Computed values

DFT (PBEsol) run on Rh5CuAl4 (110) surface [P4/mmm, No. 123], d_slab = 4.2 Å finished: electron work function = 4.88 eV
rev-vdW-DF2 run on YPdBC, (100) film, about 9 Å thick (on the ordered crystal's own axes) finished: electron work function = 3.99 eV
LDA+SOC run on MoVS3Se, I_{S} (site 2 of 3) in a sheet, 16.7% I doping (remark: doubtful) finished: electron work function = 6.03 eV
HSE06 hybrid DFT run on Pt8In (100) surface [I4/mmm, No. 139], d_slab = 16.8 Å finished: electron work function = 5.11 eV
DFT-LDA run on CaCuAl, film with its surfaces parallel to the (100) planes, thickness: approx. 14 Å, indexing: ordered cell, substitution: Zn for outermost Cu finished: electron work function = 3.52 eV
r2SCAN meta-GGA run on ZrInSb2 [Amm2], (010) surface, 4.0 Å film finished: electron work function = 4.77 eV
r2SCAN meta-GGA run on Mn3Fe4 (100) surface [C2/m, No. 12], d_slab = 8.0 Å (remark: doubtful) finished: electron work function = 4.02 eV
mBEEF run on Y2RhPd (110) surface [Fm-3m, No. 225], d_slab = 7.3 Å finished: electron work function = 3.54 eV
HSE06 hybrid DFT run on Pd4AuIn (100) surface [C2/m, No. 12], d_slab = 16.8 Å finished: electron work function = 4.39 eV
DFT-LDA run on VPd2Zn (110) surface [P4/mmm, No. 123], d_slab = 7.7 Å (remark: doubtful: the result may owe much to the strain of another method's geometry) finished: electron work function = 4.75 eV
DFT (PBEsol) run on OsTlOCl4, N_{O} in a sheet, substituted fraction x = 1/4 finished: electron work function = 6.32 eV
HSE06 hybrid DFT run on MnFe2Co (110) surface [Pmm2, No. 25], d_slab = 10.2 Å finished: electron work function = 3.95 eV
optB86b-vdW run on Hf3Fe2In (101) surface [P4/mmm, No. 123], d_slab = 11.7 Å finished: electron work function = 3.95 eV
optB88-vdW run on IrIn5 [I4/mcm], (100) surface, 10.6 Å film finished: electron work function = 3.97 eV
HSEsol run on Pd4As [P-421c], (001) surface, 5.7 Å film finished: electron work function = 4.80 eV
DFT (PBEsol) run on ScNiGa2 (001) surface [Cmcm, No. 63], d_slab = 9.6 Å finished: electron work function = 4.27 eV
HSE06 hybrid DFT run on Nb6VPt (100) surface [I4/mmm, No. 139], d_slab = 9.1 Å finished: electron work function = 4.46 eV
HSE06 hybrid DFT run on Ir2MnTe6 [C2/m], (010) surface, 7.9 Å film finished: electron work function = 4.99 eV
r2SCAN meta-GGA run on Ag3Cu2 [P4mm], (110) surface, 6.1 Å film (remark: doubtful) finished: electron work function = 4.43 eV
HISS run on AgAuS2 (010) surface [C2/m, No. 12], d_slab = 3.6 Å finished: electron work function = 6.26 eV
r2SCAN+D3(BJ)+SOC run on Mg4La2PtPd (010) surface [Amm2, No. 38], d_slab = 10.7 Å finished: electron work function = 3.22 eV
HSE12s run on SrAg3Ga2 (110) surface [C2/m, No. 12], d_slab = 12.4 Å finished: electron work function = 3.22 eV
r2SCAN meta-GGA run on ScPtCu [I4mm], (100) surface, 8.4 Å film finished: electron work function = 3.78 eV
r2SCAN meta-GGA run on Sc4TiN4 [I4/m], (100) surface, 13.9 Å film finished: electron work function = 2.33 eV
r2SCAN meta-GGA run on Pd4Au4Ag, film with its surfaces parallel to the (100) planes, ~8 Å thick, indexed on the ordered crystal's axes finished: electron work function = 5.12 eV
r2SCAN meta-GGA run on RuRh2Pd (11-20) surface [R-3m, No. 166], d_slab = 4.0 Å finished: electron work function = 4.39 eV
r2SCAN meta-GGA run on ordered SrPtGa0.5Al0.5 (110) surface [Ibam, No. 72], d_slab = 11.4 Å finished: electron work function = 3.00 eV
WC run on Ta2AuAl (110) surface [P4/mmm, No. 123], d_slab = 8.1 Å finished: electron work function = 4.14 eV
HSEsol run on Bi2SbTe (10-10) surface [R-3m, No. 166], d_slab = 8.0 Å finished: electron work function = 4.44 eV
HSE06 hybrid DFT run on MgSc4C2S (11-20) surface [P-6m2, No. 187], d_slab = 6.7 Å finished: electron work function = 2.82 eV
vdW-DF2 run on Y3Zn2Si4 (010) surface [C2/m, No. 12], d_slab = 8.1 Å finished: electron work function = 4.31 eV
r2SCAN+rVV10 run on CrPtNi3 (100) surface [C2/m, No. 12], d_slab = 19.0 Å finished: electron work function = 4.55 eV